Calculated properties

Calculations on PtPdF8 [C2] (+0.5% axial strain in the [100] direction) with GGA-PBE yield an a-axis length of 9.537 Å, a cell length b of 6.038 Å, a unit cell dimension c of 6.717 Å, a volumetric mass density of 5.511 g/cc, a mean distance to the closest neighbouring atom of 1.928 Å and a distance from platinum to the closest atom in its first coordination shell of 1.891 Å.